Simulation summary

formula & system & method & remark & result \\
\hline
gas-phase reaction Ti(N(CH3)2)2Cl2 → Ti(CH3NCH2)(N(CH3)2)Cl2 + H & - & RPBE//PBE0-D3(BJ) & not checked against measurements & reaction enthalpy at 298 K 314.7 kJ/mol \\
gas-phase reaction SnMe3Et → SnHMe3 + C2H4 & - & ωB97M-V//PBE0-D3(BJ) & not checked against measurements & reaction enthalpy at 298 K 106.1 kJ/mol; Gibbs energy of reaction at 298 K and 1 bar 64 kJ/mol; Gibbs energy of reaction at 500 K and 1 bar 34 kJ/mol; Gibbs energy of reaction at 700 K and 1 bar 4 kJ/mol \\
the gas-phase ligand exchange NbBr5 + Al(CH3)2Cl → NbBr4Cl + Al(CH3)2Br & - & ωB97M-V//ωB97X-D3(BJ) & not checked against measurements & reaction enthalpy at 298 K -0.6 kJ/mol; Gibbs energy of reaction at 100 °C and 1 bar -3.0 kJ/mol; Gibbs energy of reaction at 200 °C and 1 bar -3.9 kJ/mol; Gibbs energy of reaction at 300 °C and 1 bar -4.7 kJ/mol; Gibbs energy of reaction at 400 °C and 1 bar -5.6 kJ/mol \\
gas-phase reaction Al(C2H5)2(MeCp) → Al(C2H5)(MeCp) + C2H5 & - & optB88-vdW//PBE0-D3(BJ) & not checked against measurements & reaction enthalpy at 298 K 276.7 kJ/mol \\
the gas-phase reaction Si(OCH3)3(CH2CH2CH3) + cyclo[OSiH2OSiH2] → Si(OCH3)2(CH2CH2CH3)(OSiH2OSiH2OCH3) & second reactant: a molecular model of a siloxane ring of two Si; surface modeled: silica & PBE0-D3(BJ)//ωB97X-D3(BJ) & not checked against measurements & reaction enthalpy at 298 K -159.5 kJ/mol \\
gas-phase reaction Ru(cymene)(tmm) → Ru(cymene) + tmm & cymene: p-cymene, tmm: trimethylenemethane & RPBE//PBE0-D3(BJ) & not checked against measurements; a species has a lower, rearranged form & reaction enthalpy at 298 K 435.6 kJ/mol \\
gas-phase formation of Ti(HCOO)F$_3$ and HF from TiF$_4$ and HCOOH by protonolysis & - & CCSD(T)//ωB97X-D3(BJ) & the same calculation in ωB97M-V missed its lab check on transition metals' reaction enthalpies & reaction enthalpy at 298 K 24.5 kJ/mol \\
metathesis reaction RhCl(CO)$_2$ + AlI$_3$ → RhI(CO)$_2$ + AlClI$_2$ in the gas phase & - & CCSD(T)//ωB97X-D3(BJ) & not checked against measurements & reaction enthalpy at 298 K -43.6 kJ/mol \\